Calculated properties

Bi4AgPd15 (No. 123)
functional: r2SCAN
average net Bader charge per Pd atom: -0.19 e
average net Bader charge per Ag atom: 0.11 e
average net Bader charge per Bi atom: 0.69 e

IrLaPN (No. 129)
functional: r2SCAN
EFG Vzz (N): 1.72 ×10²¹ V/m²
EFG asymmetry parameter η at the N site: 0.00
N quadrupolar coupling constant CQ (absolute value): 0.852 MHz
highest nuclear quadrupole resonance frequency of nitrogen: 0.639 MHz